First-principles data

1. In3Al2AsSb4 in I-4m2: DFT (PBEsol) (remark: without LO-TO splitting) highest zone-center phonon frequency 311 cm⁻¹
2. ScPtAl in Pnma, No. 62: DFT (PBEsol) (remark: without LO-TO splitting) highest zone-center phonon frequency 342 cm⁻¹
3. BaPt2InSn in P2_1/m, No. 11: SevenNet-0 (machine-learned potential) (remark: without LO-TO splitting) highest zone-center phonon frequency 148 cm⁻¹
4. Cs2PdAuO4 in Amm2: DFT (PBEsol) (remark: without LO-TO splitting) highest zone-center phonon frequency 598 cm⁻¹